DFT results

Calculations on an In atom (with a share of the trapped electrons; neighbours O at 2.15, 2.21, 2.21 and 2.25 Å; nearest metal In at 3.01 Å; 1.31 Å from the defect) at an O vacancy (charge 0; the missing O was bonded to 3 In; nearest metals In at 1.3 Å, In at 1.9 Å, In at 2.6 Å, In at 3.6 Å and Zn at 3.8 Å) in amorphous multicomponent oxide with In, Ga and Zn cations in a mole ratio of 3:1:2 with r2SCAN ΔSCF (remark: not checked against measurements; a learned potential made the glass) yield an In 3d BE shift vs. mean In BE of the defect-free film of -0.25 eV. With r2SCAN ΔSCF, we obtain for an In atom (neighbours O at 2.10, 2.16, 2.18, 2.25 and 2.61 Å; H at 1.91 Å; nearest metal In at 3.11 Å; 1.91 Å from the defect) at an O vacancy holding one H (charge +1; as H on metal; the missing O was bonded to 3 In; nearest metals In at 2.1 Å, In at 2.3 Å, In at 2.5 Å, In at 3.1 Å and In at 3.2 Å) in amorphous In-Zn oxide (In:Zn = 5:1) (remark: not checked against measurements; a learned potential made the glass; without the cell's charged background, about 0.2 eV higher per unit of positive charge) an In 3d BE shift vs. mean In BE of the defect-free film of 0.36 eV. With LAK ΔSCF on r2SCAN geometries, we obtain for an In atom (neighbours O at 2.06, 2.07, 2.12, 2.14 and 2.34 Å; nearest metal Ga at 3.19 Å; 2.56 Å from the defect) at interstitial H (charge +1; as a hydroxyl; nearest metals Ga at 2.4 Å, In at 2.6 Å, In at 2.6 Å, In at 2.9 Å and In at 3.2 Å) in amorphous In-Ga oxide (In:Ga = 1:1) (remark: not checked against measurements; a learned potential made the glass; without the cell's charged background, about 0.2 eV higher per unit of positive charge) an In 3d BE shift vs. mean In BE of the defect-free film of 0.77 eV. Calculations on an In atom (with a share of the trapped electrons; neighbours O at 2.10, 2.10, 2.20, 2.29 and 2.42 Å; nearest metal Ga at 3.16 Å; 2.12 Å from the defect) at an O vacancy (charge 0; the missing O was bonded to 1 In, 1 Ga and 1 Zn; nearest metals Ga at 1.8 Å, In at 2.1 Å, Zn at 2.4 Å, Ga at 2.8 Å and Ga at 3.2 Å) in InGaZnO4 in the amorphous state with r2SCAN ΔSCF (remark: not checked against measurements; a learned potential made the glass; it may ionize in a larger cell) yield an In 3d BE shift vs. mean In BE of the defect-free film of -0.56 eV. With r2SCAN ΔSCF, we obtain for an In atom (with a share of the trapped electrons; neighbours O at 2.07, 2.11 and 2.13 Å; nearest metal In at 3.17 Å; 3.86 Å from the defect) at an O vacancy holding one H (charge -1; as H on metal; the missing O was bonded to 3 In; nearest metals In at 2.1 Å, In at 2.1 Å, In at 3.1 Å, In at 3.6 Å and Ga at 3.7 Å) in amorphous multicomponent oxide with In, Ga and Zn cations in a mole ratio of 10:1:1 (remark: not checked against measurements; a learned potential made the glass; it may ionize in a larger cell; metals trap two of the electrons, and in HSE06 such forms are almost never as stable as charge +1; includes a lasting rearrangement of the glass; without the cell's charged background, about 0.2 eV higher per unit of positive charge) an In 3d BE shift vs. mean In BE of the defect-free film of -1.03 eV. Calculations on an In atom (neighbours O at 2.07, 2.08, 2.19, 2.20 and 2.24 Å; nearest metal Ga at 3.28 Å; 2.59 Å from the defect) at an O vacancy (charge +2; the missing O was bonded to 2 In and 1 Ga; nearest metals Ga at 1.8 Å, In at 2.5 Å, In at 2.6 Å, In at 2.9 Å and In at 3.4 Å) in amorphous indium gallium oxide with an atomic In:Ga ratio of 2:1 with HSE06 ΔSCF on r2SCAN geometries (remark: not checked against measurements; a learned potential made the glass; includes a lasting rearrangement of the glass; without the cell's charged background, about 0.2 eV higher per unit of positive charge) yield an In 3d BE shift vs. mean In BE of the defect-free film of 0.51 eV. With HSE06 ΔSCF on r2SCAN geometries, we obtain for an In atom (with a share of the trapped electrons; neighbours O at 2.16, 2.23, 2.37 and 2.38 Å; nearest metal In at 2.97 Å; 3.39 Å from the defect) at interstitial H (charge -1; as a hydroxyl; nearest metals In at 2.4 Å, Zn at 2.6 Å, In at 2.8 Å, In at 2.8 Å and In at 3.1 Å) in amorphous multicomponent oxide with In, Ga and Zn cations in a mole ratio of 4:1:1 (remark: not checked against measurements; a learned potential made the glass; metals trap two of the electrons, and in HSE06 such forms are almost never as stable as charge +1; includes a lasting rearrangement of the glass; without the cell's charged background, about 0.2 eV higher per unit of positive charge) an In 3d BE shift vs. mean In BE of the defect-free film of -0.31 eV. With LAK ΔSCF on r2SCAN geometries, we obtain for an In atom (neighbours O at 2.11, 2.16, 2.26, 2.30 and 2.38 Å; H at 1.86 Å; nearest metal Zn at 3.18 Å; 1.86 Å from the defect) at an O vacancy holding one H (charge +1; as H on metal; the missing O was bonded to 4 In; nearest metals In at 2.1 Å, In at 2.2 Å, In at 2.8 Å, Zn at 3.2 Å and In at 3.2 Å) in amorphous In-Zn oxide (In:Zn = 1:1) (remark: not checked against measurements; a learned potential made the glass; includes a lasting rearrangement of the glass; without the cell's charged background, about 0.2 eV higher per unit of positive charge) an In 3d BE shift vs. mean In BE of the defect-free film of -0.10 eV.